First-principles data

Calculations on the (100) facet of VRh (Cmmm) (8.6 Å film) with BEEF-vdW yield a work function φ of 4.68 eV.

With HSEsol, we obtain for the (110) facet of WCu₄Al₃ (P4/mmm) (9.7 Å film) a work function φ of 4.46 eV.

Calculations on the (100) facet of ZrVSb (I4/mmm) (8.0 Å film) with HSE06 yield a work function φ of 4.17 eV.

Calculations on the (100) facet of LaAu₂ZnGa (I4̄m2) (8.6 Å film) with HSE06 yield a work function φ of 3.71 eV.

Calculations on the (110) facet of MnP-type NiGe (4.3 Å film) with r2SCAN yield a work function φ of 4.90 eV.

Calculations on the (110) surface of PdAsO4 (I41md) (9.2 Å film) with LDA yield a work function φ of 7.46 eV.

With PBEsol, we obtain for the (110) surface of Fe4ZnGa (C2/m) (7.0 Å film) a work function φ of 4.58 eV.

Calculations on the (110) surface of Zr5Fe4Co (P4/mmm) (6.6 Å film) with HSE06 (remark: doubtful) yield a work function φ of 4.09 eV.

Calculations on the (110) facet of Heusler TiCo₂Al (Fm3̄m) (4.1 Å film) with LDA yield a work function φ of 4.59 eV.

Calculations on the (001) surface of Nb6Mo5Pt (Immm) (20.3 Å film) with r2SCAN+D3(BJ) yield a work function φ of 4.64 eV.

Calculations on the (110) surface of Cu8In (I4/mmm) (11.0 Å film) with r2SCAN+SOC yield a work function φ of 4.43 eV.

With PBEsol, we obtain for the (100) facet of CaCu₂GaGe (Imm2) (12.0 Å film) a work function φ of 3.57 eV.

With BEEF-vdW, we obtain for the (010) surface of La3Ni3Ge2 (Cmcm) (10.3 Å film) a work function φ of 2.61 eV.

With GAM, we obtain for the (101̄1) facet of Bi (P6₃/mmc) (7.7 Å film) a work function φ of 4.22 eV. As measured, Bi (R-3m) has a work function of 4.4 eV (average of many determinations).

Calculations on the (0001) facet of Rh₃Ga₂Al₂ (R3̄m) (6.7 Å film) with HSE06 yield a work function φ of 4.46 eV.

With PBEsol+SOC, we obtain for a (110) film of Sr2Ir (about 8 Å thick, with Rh for the outermost Ir) a work function φ of 2.86 eV.

Calculations on the (110) facet of TiTaPtAl₃ (Amm2) (8.2 Å film) with HISS yield a work function φ of 4.25 eV.

With HISS, we obtain for the (100) facet of V₄Al₃ (I4/mmm) (7.8 Å film) a work function φ of 3.41 eV.

With HSE06, we obtain for the (100) facet of HfGeTe (P4/nmm) (3.8 Å film) (remark: doubtful) a work function φ of 4.34 eV.

With N12, we obtain for the (100) surface of Hf3In4 (P4/mbm) (15.2 Å film) a work function φ of 3.52 eV.

With LDA, we obtain for the (101̄1) facet of Sc₃Zr₂N₄ (R3̄m) (8.3 Å film) a work function φ of 3.82 eV.

Calculations on the (010) facet of FeN₂ (Pnnm) (9.1 Å film) with r2SCAN yield a work function φ of 4.28 eV.

With HSE06, we obtain for the (101̄1) facet of AlB2-type MgB₂ (6.3 Å film) a work function φ of 3.67 eV.

Calculations on a (101)-cut slab of AuCu₈ (about 10 Å thick ({311} on the underlying cubic axes), with Pd for the outermost Cu) with r2SCAN yield a work function φ of 4.64 eV.